DFT results

HCOOH* → COOH* + H* on Ru(0001) precovered with 1.3 dmbd nm⁻² (1.59 nm² cell, dmbd: 2,3-dimethylbutadiene) was studied in optB88-vdW//rev-vdW-DF2 (remark: the same calculation in rev-vdW-DF2 missed its lab check on clean surfaces' barriers; any barrier to entering the layer is left out), where its energy of the transition state relative to the gas-phase reactant equals -0.49 eV.

the reaction Ir(cod)(Cp)* → Ir(Cp)* + cod* on Ir(111) precovered with 7.4 O per nm² (1.61 nm² cell, cod: 1,5-cyclooctadiene) was studied in rev-vdW-DF2 (remark: this method missed its lab check on clean surfaces' barriers; any barrier to entering the layer is left out; DFT didn't follow the whole path), where its energy of the transition state relative to the gas-phase reactant equals -0.04 eV.

Within RPBE//rev-vdW-DF2, the reaction MoO2(acac)2* → MoO2(acac)* + acac* on Mo(110) precovered with 9.1 NH per nm² (1.75 nm² cell, acac: acetylacetonate) (remark: the layer has a lower arrangement that the search missed; the barrier may be too high, as the path starts above the reactants' lowest state; the layer rearranges into a higher form than its reference, and a lower one may exist; any barrier to entering the layer is left out; only an estimate, as no saddle converged) is found to have an energy of the transition state relative to the gas-phase reactant of 1.34 eV.